Simulation summary

As measured, TiC (Fm-3m) has a longitudinal speed of sound of 10.09 km/s (ceramic, 96% dense, pulse-echo ultrasonic), a transverse speed of sound of 6.1 km/s (ceramic, 96% dense, pulse-echo ultrasonic) and a Debye temperature of 923 K. As measured, TiC (phase not stated) has a Poisson's ratio of 0.19 (near-stoichiometric).
Task: estimate the optB88-vdW result for zinc blende titanium monocarbide in No. 216.
Answer: Poisson's ratio (Voigt–Reuss–Hill average) 0.383, longitudinal wave velocity of the polycrystalline aggregate 7.722 km s⁻¹, polycrystalline shear wave velocity 3.369 km s⁻¹ and θD from the mean sound velocity 479.1 K

Task: estimate the DFT (r2SCAN) result for IrCuAl6 in P-6m2 (at 6 GPa).
Answer: calculated band gap 0.00 eV